Ba2SrWN4 (Pmn21, #31) | DFT (r2SCAN) | quadrupole coupling size (Sr): 28.0 MHz | highest NQR line (Sr): 4.62 MHz | field gradient Vzz (W): 16.3 ×10²¹ V/m² | field gradient's asymmetry (W): 0.34
Sc3ZrO (Cm, #8) | DFT (r2SCAN) | shear modulus: 48.8 GPa | Young's modulus: 124 GPa | Poisson ratio: 0.27 | density: 4.19 g/cm³ | hydrostatic bulk modulus: 89.9 GPa | universal anisotropy index: 0.11
Cr3Mn2N (P41, #76) | DFT (r2SCAN) | field gradient Vzz (N): 0.40 ×10²¹ V/m² | field gradient's asymmetry (N): 0.31 | quadrupole coupling size (N): 0.200 MHz | highest NQR line (N): 0.165 MHz
TiCo3P2 (C2/m) | DFT (r2SCAN) | energy of formation: -0.71 eV per atom
La2Ir4GaGe3 (P-4m2, #115) | DFT (r2SCAN) | colour CIELAB (L*): 75 | colour CIELAB (a*): -1 | colour CIELAB (b*): 4 | colour CIELAB (C*): 4
TiMnNi2Ir2Al2 (P-4m2, #115) | DFT (r2SCAN) | resistivity times mean free path along worst axis: 20.2 ×10⁻¹⁶ Ω m² | spin polarisation of current: 8 %
FeRh2Zn (Fm-3m, #225) | DFT (r2SCAN) | interband ε2 (3 eV): 18 | interband ε2 (5 eV): 6.0
MgHf2Zr6 (P-6m2, #187) | DFT (r2SCAN) | states at Fermi level with spin-orbit coupling: 0.97 per eV per atom | cohesive energy with spin-orbit coupling: 5.18 eV/atom